Computed values

Within LDA, K4ZnBiSb in R3m (remark: doubtful) is found to have an orientationally averaged effective hole mass (harmonic average) of 1.480 m_e.

AcScWO6 in P312 was studied in r2SCAN+D3(BJ), where its orientationally averaged effective hole mass (harmonic average) equals 0.980 m_e.

Within GFN1-xTB (tight binding), TiSi4C5 in P3m1 is found to have an orientationally averaged effective hole mass (harmonic average) of 1.236 m_e, a G_VRH of 98.19 GPa, a Hill-averaged Young's modulus of 251.7 GPa, a single-crystal elastic constant C11 of 368.3 GPa and a single-crystal elastic constant C12 of 128.9 GPa.

Sn2PtS4Se2 in C2/m was studied in r2SCAN+D3(BJ), where its orientationally averaged effective hole mass (harmonic average) equals 0.490 m_e.

Rb2InBiCl6 in R3 was studied in PBEsol, where its orientationally averaged effective hole mass (harmonic average) equals 0.291 m_e, its G_VRH equals 5.01 GPa, its Hill-averaged Young's modulus equals 13.66 GPa, its single-crystal elastic constant C11 equals 27.02 GPa, its single-crystal elastic constant C12 equals 17.11 GPa and its single-crystal elastic constant C13 equals 14.14 GPa.

Within HLE17, LaAlTa2O8 in P2/m is found to have an orientationally averaged effective hole mass (harmonic average) of 2.884 m_e.

Within PBEsol, Na2LiO3 in Cm (remark: doubtful) is found to have an orientationally averaged effective hole mass (harmonic average) of 5.902 m_e.

Within r2SCAN, Na2ThP2 in P-3m1 (remark: doubtful) is found to have an orientationally averaged effective hole mass (harmonic average) of 1.165 m_e.